Computed values

[r2SCAN+U] Mg5VO6 (space group P-3m1): gain of a spin spiral over the lowest collinear order = 10.3 meV per magnetic atom, twist of the spin spiral = 806 ° per nm, period of the spin spiral = 4 Å, angle from collinear of the spiral's nearest spins that turn = 60 °
[r2SCAN+U] Cu4FeTiO6 (space group C2/m): gain of a spin spiral over the lowest collinear order = 1.9 meV per magnetic atom, period of the spin spiral = 10 Å, angle from collinear of the spiral's nearest spins that turn = 70 °, twist of the spin spiral = 369 ° per nm
[r2SCAN+U] MnO (space group P6_3/mmc): gain of a spin spiral over the lowest collinear order = 1.0 meV per magnetic atom, twist of the spin spiral = 775 ° per nm, period of the spin spiral = 5 Å
[r2SCAN meta-GGA] MnScO3 (space group R3m): gain of a spin spiral over the lowest collinear order = 8.5 meV per magnetic atom, twist of the spin spiral = 359 ° per nm, period of the spin spiral = 10 Å, angle from collinear of the spiral's nearest spins that turn = 60 °